Calculated properties

formula & space group & system & functional & result \\
\hline
CuZnS2 & P-4m2 & - & PBE & formation energy -0.46 eV per atom \\
Ga2NAs & R3m & (11-20) surface, 7.1 Å film & PBEsol & surface energy 0.27 J/m² \\